CsIrGe (P4/nmm, #129) / DFT-PBE / density 5.90 g/cm³ / cohesive energy 4.19 eV/atom / states at Fermi level 0.31 per eV per atom